DFT results

compound  symmetry  theory  remark  ZrSi–ZrGe mixing energy (Cmcm endmembers as reference) [meV per atom]
Zr3SiGe2  C2/c  TPSS  doubtful: it includes the strain energy of another functional's geometry  9.428